| compound | case | functional | remark | result |
|---|---|---|---|---|
| unsupported (011) nanosheet comprising 5 cationic layers of orthorhombic Pca21-HfO₂ | bare slab, polar direction along c | HSE06 on r2SCAN+rVV10 geometries | not checked against measurements | relative energy of the parent bulk polymorph, referenced to bulk monoclinic P21/c 72.4 meV per cation; vacuum level (VL) offset of the +P face with respect to the −P face -1.65 eV |
| unsupported 8-cation-layer ZrO₂ (112) slab cleaved from the tetragonal P42/nmc phase | Miller indices based on a 3.6 × 3.6 × 5.2 Å unit cell, relaxed in-plane lattice constants, areas taken before relaxation, unpassivated | LDA on r2SCAN+rVV10 geometries | not checked against measurements | relative energy of the parent bulk polymorph, referenced to bulk monoclinic P21/c 54.7 meV per cation |